Calculated properties

The reaction O-H* + ZrCp(NMe2)3 → O-Zr(C5H5)(NMe2)2* + HNMe2 (first ligand exchange) on hydroxylated anatase TiO2(001) with 4.7×10¹⁴ cm⁻² terminal OH groups (surface cell area 1.28 nm²) was studied in rev-vdW-DF2//r²SCAN+rVV10 (remark: not checked against measurements), where its E(separated products) − E(separated reactants) equals -1.31 eV, its E(separated products, best site found) − E(separated reactants) equals -1.68 eV, its reaction energy ΔE, separated reactants → adsorbed products (before desorption) equals -1.44 eV and its energy of desorption of the gaseous product equals 0.13 eV.

Within r²SCAN+rVV10//rev-vdW-DF2, the conversion of surface-bound HCHO to surface-bound HCO and one H adatom on Rh(111) with acac preadsorbed at an areal density of 1.9 nm⁻² (1.57 nm² cell, acac: acetylacetonate) (remark: not checked against measurements; the slab's lower magnetic state isn't used) is found to have an energy change of the surface reaction, each species adsorbed on its own of -0.43 eV.

the reaction Zr(CH3)Br3* + H* → ZrBr3* + CH4* on Al-terminated D023-ZrAl3(110) was studied in r²SCAN+rVV10//rev-vdW-DF2 (remark: this method puts whole depositions too far uphill), where its energy change of the surface reaction, each species adsorbed on its own equals 0.44 eV.

Within r²SCAN+rVV10//rev-vdW-DF2, the elementary step CHNH2* → CNH2* + H* on the Al/Cu-terminated θ-CuAl2(101) surface (remark: not checked against measurements) is found to have an energy change of the surface reaction, each species adsorbed on its own of 0.38 eV.

the reaction CH2C(CH)CH2* → CH2C(C)CH2* + H* on Al/Cu-terminated η2-CuAl(001) (axes b < c < a) was studied in optB88-vdW//rev-vdW-DF2 (remark: not checked against measurements), where its energy change of the surface reaction, each species adsorbed on its own equals 0.58 eV.

Within RPBE//r²SCAN+rVV10, the etch step *AlH2 + *H → AlH3(g) (the Al is an adatom, and takes H from the terrace) on Al(111) with 8.2 H/nm² on the terrace (surface unit cell of 1.10 nm²) (remark: not checked against measurements; includes a rearrangement of the surface) is found to have a reaction energy to the adsorbed products, before desorption of -0.29 eV and a ΔE_des of the gaseous product of 0.34 eV.

the reaction SiH3Cl* → SiH3* + Cl* on Si-terminated PtSi(011) (axes b < a < c) precovered with 6.3 Cl per nm² (1.58 nm² surface supercell) was studied in r²SCAN+rVV10//rev-vdW-DF2 (remark: not checked against measurements; the layer rearranges into a higher form than its reference, and a lower one may exist; the surface itself rearranges), where its energy change of the surface reaction, each species adsorbed on its own equals 0.59 eV.

Within rev-vdW-DF2, the surface reaction Co(CH3CH(CH3)NC(CH2)NCH(CH3)CH3)_ads → Co_ads + CH3CH(CH3)NC(CH2)NCH(CH3)CH3_ads on Co/Si-terminated CoSi2(110) (remark: this method puts whole depositions too far uphill) is found to have an energy change of the surface reaction, each species adsorbed on its own of -0.47 eV.

Within r²SCAN+rVV10, the ligand transfer F* + Al(C2H5)3 → C2H5* + AlF(C2H5)2, which hands C2H5 to a top Al atom (originally bonded to 6 F) on sixfold-coordinated site on the α-AlF3 (01-12) surface (surface unit cell of 1.92 nm²) (remark: not checked against measurements; the product has a lower form) is found to have an energy of reaction between the separated reactants and the separated products of 0.90 eV and a ΔE_des of the gaseous product of 2.42 eV.

the reaction N2H4* → NH2NH* + H* on Ir(111) precovered with 7.8 F per nm² (1.03 nm² cell) was studied in optB88-vdW//rev-vdW-DF2 (remark: not checked against measurements), where its energy change of the surface reaction, each species adsorbed on its own equals 0.73 eV.

Within rev-vdW-DF2 on r²SCAN+rVV10 geometries, the reaction Si-C + H2 → Si-H + H-C of one molecule with one Si-C bond in a-SiCN:H with 21 at.% H (modeled as Si46N32C26H28) (attack at the Si of one SiN2C2 unit, 2.09 Å bond picked for low saddle-point energy, leaving C attached to 1 H and 3 Si at 101°, 111° and 129° to this bond) (remark: the same calculation in r2SCAN+rVV10 missed its lab check on reaction energies; the glass is a bond-switching model; this glass's gap and easiest reactions may be those of defects) is found to have a reaction energy ΔE referenced to the isolated molecule and the bare glass, negative if favorable of -0.20 eV.

the reaction Al(dmap)(CH3)* → Al(dmap)* + CH3* on Al-terminated Ni2Al3(10-11) (dmap: 1-dimethylamino-2-propoxide) was studied in RPBE//rev-vdW-DF2 (remark: this method puts whole depositions too far uphill), where its energy change of the surface reaction, each species adsorbed on its own equals -0.12 eV.

Within r²SCAN+rVV10//rev-vdW-DF2, the splitting of surface-bound SiClCH3 into surface-bound SiCH3 and one chlorine adatom on the molybdenum/silicon-terminated (110) face of tetragonal MoSi2 (remark: not checked against measurements) is found to have an energy change of the surface reaction, each species adsorbed on its own of -0.29 eV.

Within RPBE//r²SCAN+rVV10, the reaction SiCl3* + H* → SiCl2* + HCl(g) (elimination from an adsorbed fragment; the group's Cl leaves with the other site's H) at two neighbouring atoms of a step's edge (Si-SiCl3 and Si-H) on stepped Si(001)-(2×1) with nonrebonded SB steps, H-terminated except at the reaction site (surface cell area 4.73 nm²) (remark: not checked against measurements) is found to have a reaction energy to the separated products at the best site found of 1.73 eV.

the reaction HfH(cyclo[CCHCHCHCH])(Cp)* → HfH(cyclo[CCHCHCHCH])* + (Cp)* on Hf/N-terminated HfN(100) was studied in r²SCAN+rVV10//rev-vdW-DF2 (remark: this method puts whole depositions too far uphill), where its energy change of the surface reaction, each species adsorbed on its own equals 0.49 eV.

The etch step (*Ge)(*Si)GeCl2 → the surface without it + GeCl2(g) (GeCl2 leaving; once the site has reacted with 1 HCl) on (2×1) Si0.5Ge0.5(100) with one chlorine atom chemisorbed on each atom of the surface dimers (at the Ge that starts bonded to Cl at 2.17, Cl at 2.18, Si at 2.41 and Ge at 2.45 Å, whose 2.41 Å bond breaks, whose 2.45 Å bond breaks, 1.22 nm² cell) was studied in RPBE//r²SCAN+rVV10 (remark: not checked against measurements; includes the strain of a crowded layer; one random arrangement of the alloy), where its reaction energy to the adsorbed products, before desorption equals 0.40 eV.

The reaction Si-N + CH3OH → Si-OCH3 + H-N of one molecule with one Si-N bond in vitreous Si2N2O (lowest among the bonds of this kind examined) was studied in r²SCAN on r²SCAN+rVV10 geometries (remark: the same calculation in r2SCAN+rVV10 missed its lab check on reaction energies; a learned potential made the glass; the attacked bond doesn't fully break), where its reaction energy ΔE referenced to the isolated molecule and the bare glass, negative if favorable equals -0.36 eV.

Within RPBE//rev-vdW-DF2, the reaction Mo(CH2CHCH2)Cp(CO)2* → MoCp(CO)2* + CH2CHCH2* on Mo(111) (remark: this method puts whole depositions too far uphill) is found to have an energy change of the surface reaction, each species adsorbed on its own of -0.54 eV.

the reaction Sc(N(CH3)2)3* → Sc(N(CH3)2)2* + N(CH3)2* on Sc/Si-terminated ScSi(010) (axes c < a < b) was studied in r²SCAN+rVV10//rev-vdW-DF2 (remark: this method puts whole depositions too far uphill), where its energy change of the surface reaction, each species adsorbed on its own equals 0.79 eV.

Within rev-vdW-DF2, the TiSi2(131) surface step CH3CHCHC(ad) → CH2CHCHC(ad) + H(ad) (Strukturbericht C54, Si/Ti-terminated, cell edges a < b < c) (remark: not checked against measurements) is found to have an energy change of the surface reaction, each species adsorbed on its own of 0.18 eV.

Within HSE06-D3(BJ)//r²SCAN+rVV10, the reaction O-AlMe(OiPr)* + H2O → O-AlMe(OH)* + iPrOH (co-reactant's ligand exchange; following O-H* + AlMe2(OiPr) → O-AlMe(OiPr)* + CH4; the grafted Al is bonded to one O and one OH of the surface) on α-cristobalite SiO2(101) with a single-silanol density of 4.9 nm⁻² (1.63 nm² surface cell) (remark: not checked against measurements) is found to have a net energy change from isolated reactants to isolated products of 0.54 eV, a reaction energy at the best site found, after byproduct desorption and relative to the separated reactants of 0.18 eV, a ΔE (separated reactants → adsorbed products, before desorption) of -0.76 eV and a volatile by-product desorption energy of 1.30 eV.

Within RPBE//r²SCAN+rVV10, the etch step *Ga + *OH + HF(g) + NH3(g) → *Ga-F + H2O(g) + NH3(g) (HF turning OH into H2O, with NH3 as the proton's relay) on hydroxyl-covered β-phase Ga2O3(010), terminal OH 5.8 nm⁻², bridging OH 5.8 nm⁻² (1.37 nm² supercell) (remark: not checked against measurements) is found to have a net energy change from isolated reactants to isolated products of -0.03 eV, an E(separated products) − E(separated reactants) at the best site found of -0.51 eV and an energy of the adsorbed products relative to the separated reactants of -1.06 eV.

Within rev-vdW-DF2, CH3N* dissociation to CH3* + N* on the RuAl(110) surface exposing both Al and Ru (remark: not checked against measurements) is found to have an energy change of the surface reaction, each species adsorbed on its own of 0.04 eV.

Within RPBE//rev-vdW-DF2, the reaction Ni(Cp)* → Ni(cyclo[CCHCHCHCH])* + H* on Si-terminated NiSi2(111) precovered with 15.6 Ni per nm² (1.15 nm² surface supercell) (remark: this method puts whole depositions too far uphill) is found to have an energy change of the surface reaction, each species adsorbed on its own of 1.12 eV.